Simulation summary

At the DD-PBE0 on HSE06 geometries level, Mn on Ga's site next to Si on Ga's site in wurtzite GaN (space group P63mc) (charge 0, spin 5/2, about Cs symmetry, nucleus: Ga with 4 N at 1.91 to 1.96 Å, 3.2 Å from the atom with the most spin, mean of 2 alike) (remark: the isotropic part lacks core polarization) shows an isotropic ⁶⁹Ga hyperfine coupling a of 8.60 MHz and an axial ⁶⁹Ga hyperfine coupling b (A∥ = a + 2b) of 0.59 MHz.
According to HSE06, titanium on the gallium site in β-gallium sesquioxide (charge 0, spin 1/2, on the Ga site with 6 O at a mean 2.00 Å, about Cs symmetry, nucleus: Ga with 4 O at 1.82 to 1.86 Å, 3.32 Å from the atom with the most spin, mean of 2 alike) (remark: rough, as it's sensitive to the k-mesh; the isotropic part lacks core polarization) has an isotropic ⁶⁹Ga hyperfine coupling a of 42.7 MHz and an axial ⁶⁹Ga hyperfine coupling b (A∥ = a + 2b) of 1.36 MHz.
According to DD-PBE0 on HSE06 geometries, the complex formed by gallium on the aluminum site and gallium on the aluminum site in alpha-aluminum(III) oxide (charge +1, spin 1/2, about C1 symmetry, nucleus: Ga with 5 O at 1.84 to 2.04 Å, part of the defect, 2.39 Å from the atom with the most spin) (remark: the isotropic part lacks core polarization) has an isotropic ⁶⁹Ga hyperfine coupling a of -61.1 MHz and an axial ⁶⁹Ga hyperfine coupling b (A∥ = a + 2b) of 1.81 MHz.
At the HSE06 level, the complex formed by tellurium on the phosphorus site and oxygen on the phosphorus site in gallium monophosphide (GaP) (charge +1, spin 1/2, about C1 symmetry, nucleus: Ga with 4 P at 2.36 Å, 3.87 Å from the atom with the most spin, the lower in isotropic coupling's size of 2 such) (remark: this charge is never the stable one; the isotropic part lacks core polarization) shows an isotropic ⁶⁹Ga hyperfine coupling a of 108 MHz and an axial ⁶⁹Ga hyperfine coupling b (A∥ = a + 2b) of 5.06 MHz.
At the r2SCAN on HSE06 geometries level, iridium in an interstitial position in gallium monoarsenide (GaAs) (charge +2, spin 1/2, about Cs symmetry, nucleus: Ga with 4 As at 2.44 to 2.47 Å, 4.1 Å from the atom with the most spin, mean of 2 alike) (remark: the isotropic part lacks core polarization; in a test radical the isotropic part was over 25% off the all-electron value) shows an isotropic ⁶⁹Ga hyperfine coupling a of 90.1 MHz and an axial ⁶⁹Ga hyperfine coupling b (A∥ = a + 2b) of 7.76 MHz.
According to HSE06, the complex formed by hydrogen in an interstitial position and gallium on the magnesium site in magnesium monoxide (MgO) (charge -1, spin 1/2, about C3v symmetry, nucleus: Ga with 1 H at 1.61 Å, part of the defect and with the most spin) (remark: this charge is never the stable one; the isotropic part lacks core polarization) has an isotropic ⁶⁹Ga hyperfine coupling a of 7480 MHz and an axial ⁶⁹Ga hyperfine coupling b (A∥ = a + 2b) of 18.3 MHz.
According to DD-PBE0 on HSE06 geometries, the complex formed by a native carbon interstitial and gallium on the silicon site in 4H-carborundum (4H polytype, charge 0, spin 1/2, on the quasi-cubic site of Si, about Cs symmetry, nucleus: Ga with 5 C at 1.96 to 2.21 Å, part of the defect, 2.2 Å from the atom with the most spin) (remark: the isotropic part lacks core polarization) has an isotropic ⁶⁹Ga hyperfine coupling a of -6.63 MHz and an axial ⁶⁹Ga hyperfine coupling b (A∥ = a + 2b) of -1.36 MHz.